Computed values

Compound; Space group; System; Theory; Remark; Adsorption energy per H atom (against ½ H2, negative if bound, without zero-point energy) [eV]
titanium silicide (TiSi2); No. 70; unsupported (001) film with a thickness of 2.98 nm, made, thickness of 14 atomic layers, top surface covered by an ordered layer of adsorbed hydrogen at 5.1 atoms nm⁻², lattice parameters ordered a < b < c; PBEsol on rescaled r2SCAN geometries; not checked against measurements; -0.23